We ran DFT (PBEsol) on a neutral Pd-on-In antisite in RhPdIn2 [P4/mmm] (32-atom cell) and found that its mean density of states in a window of roughly ±0.4 eV centred on E_F is 0.436 states/eV per atom. We ran HSE06 hybrid DFT on a Sn dopant on a Ga site in Ti2GaN MAX phase (site fraction 1/8) and found that its substitutional energy is 0.52 eV. We ran SevenNet-0 (machine-learned potential) on tetragonal Sr4InAu3N4 [I4mm, no. 107] and found that its V/N is 19.7 Å^3/atom. When a Zn dopant on an In site in tetragonal HfPdIn2 [P4/mmm, no. 123] (site fraction 1/16) is calculated with HSE06 hybrid DFT, the mean density of states in a window of roughly ±0.4 eV centred on E_F is 0.336 states/eV per atom. We ran DFT (PBEsol) on orthorhombic TiAl3Cu12 [Fmm2, no. 42] and found that its V/N is 12.0 Å^3/atom. When the (001) surface of tetragonal Y5Bi4S [I4/m, no. 87] (film thickness 12.3 Å) is calculated with r2SCAN meta-GGA, the mean density of states in a window of roughly ±0.2 eV centred on E_F is 0.248 states/eV per atom. When 2H-YCuO2 [P63/mmc, no. 194] is calculated with DFT (PBEsol), the calculated largest E_g near the Fermi energy is 2.641 eV and the calculated energy gap between occupied and unoccupied states is 2.641 eV. As measured, YCuO2 (phase not stated) has an optical gap of 3.5 eV. When orthorhombic Mg5Rh6Si [Cmmm, no. 65] is calculated with r2SCAN meta-GGA, the E_form is -0.64 eV atom⁻¹.